We ran r2SCAN on VTiSi4 (No. 12) and found that its minimum interatomic distance is 2.364 angstrom.
In the lab, SnS2 (P-3m1) shows a band gap of 2.31 eV. We ran DD-r2SCANH on SnS2 (No. 141) and found that its theoretical widest DOS gap near the Fermi level EF is 2.395 eV and its theoretical energy gap between occupied and unoccupied states is 2.395 eV.
When the (100) face of Au3Ni4 (No. 139) (6.9 Å film) is calculated with HSE06 (remark: doubtful: the cells may be in different spin or electronic states, so their differences needn't come from the stated change), the mean density of states in a window of roughly ±0.2 eV centred on EF is 0.248 states/eV per atom, the spin polarization P close to the Fermi level is -14.02 % and the largest local spin magnetic moment μ_spin is 1.208 μB.
We ran N12 on a Br_O center in zircon-type VLuO4 (No. 141) (1 in 24) and found that its net magnetic moment of the simulation cell (spin only) is 1 μB and its largest local spin magnetic moment μ_spin is 0.821 μB.
We ran HSE06 on a Sc_Ca center in CaSr2O3 (No. 70) (1 in 4) (remark: doubtful: it includes the strain energy of another functional's geometry) and found that its energy of substitution is 0.6 eV.
When the (311) face of Cu3Au-type Pt3Ti (4.7 Å film) is calculated with HSE06 (remark: doubtful: it includes the strain energy of another functional's geometry), the surface energy σ is 2.2 J/m2.
We ran r2SCAN on a V_N^{×} center in PtCoCa2N (No. 123) (30-atom cell, from the pure elements) (remark: doubtful: the cells may be in different spin or electronic states, so their differences needn't come from the stated change) and found that its formation enthalpy is 2.5 eV.
When NiCu5In2 (P4/mmm) is calculated with r2SCAN, the mean density of states in a window of roughly ±0.4 eV centred on EF is 0.373 states/eV per atom.